First-principles data

DFT-HSE06 gives CeZnIn in P63/mmc (+1.5% biaxial strain in the (11-20) plane) (remark: doubtful) an atomic volume of 25 Å³ per atom. DFT-PBEsol predicts that rhombohedral Ca4As2ClI in R-3m, #166 has an atomic volume of 28 Å³ per atom. PET-MAD-S 1.6+D3(BJ) (machine-learned potential) predicts that triclinic PbMg3SrN4 in P1, #1 (P1 order with 46% unlike pairs) has an atomic volume of 15 Å³ per atom. DFT-r2SCAN predicts that tetragonal MnRuSr2O6 in P4/mbm, #127 has an atomic volume of 12 Å³ per atom. r2SCAN+D3(BJ) gives trigonal W3NbS5Te3 in P3m1, #156 (-1.5% biaxial strain in the (0001) plane) an atomic volume of 20 Å³ per atom. rev-vdW-DF2 predicts that trigonal Sn3S2Se2Te2 in P3m1, #156 has an atomic volume of 27 Å³ per atom. DFT-HSE06 gives orthorhombic PdV2Ta6 in Immm, #71 (+1.5% uniaxial strain along [010]) an atomic volume of 17 Å³ per atom. r2SCAN+rVV10 predicts that tetragonal Ni2PdSc3 in P4/mmm, #123 has an atomic volume of 16 Å³ per atom.